Calculated properties

Formula & System & Method & Remark & Change from the bulk in the spacing between cation layers 1 and 2 (counted from the surface, mean of both faces) [%] & Change from the bulk in the spacing between cation layers 2 and 3 (counted from the surface, mean of both faces) [%] \\
\hline
substrate-free HfO2 film 5 cation layers thick, cut parallel to the (101) plane of the tetragonal P42/nmc crystal & indexing cell 3.6 Å × 3.6 Å × 5.2 Å, HCl uptake of 1 per 45 Å² per side & r2SCAN+rVV10 & not checked against measurements & -0.3 & 0.1 \\